DFT results

Crystal; System; Method; Remark; F 1s core-level binding energy relative to E_F (calibrated against one experimental peak) [eV]
bare Rh(111); "F atom (bonded to 3 Rh of the surface; one of 2 alike) of reacted NF3 (split into N (on Rh) and 3 × F (on Rh)), coverage 1.01 per nm²"; PBEsol ΔSCF on r2SCAN+rVV10 geometries; "its lab check passed, but had no case like this; other products may be lower"; 682.79